When the (010) surface of AgCu3Au4Sn4 (space group C2/m) (13.1 Å film) is calculated with DFT-r2SCAN (remark: doubtful: the k-mesh, or the interpolation on it, may be too coarse), the electronic DOS in a window of about ±0.2 eV centered on the Fermi energy is 0.410 states/eV per atom. We ran r2SCAN+rVV10 on Vac<sub>Cl</sub><sup>0</sup> in a sheet of CuC<sub>4</sub>N<sub>2</sub>H<sub>4</sub>Cl<sub>2</sub> (calculated in a cell of 26 atoms) (remark: doubtful) and found that its electron affinity χ is 3.72 eV.